Calculated properties

PET-OMat-S+D3(BJ) (machine-learned potential) gives Ba$_{2}$SnTiO$_{6}$ (Fm$\bar{3}$m, cubic) a volume of 13.6 Å³ per atom.
PBE+U gives Ca$_{2}$IrMnO$_{6}$ (P2$_{1}$/c, monoclinic) a volume of 11.8 Å³ per atom.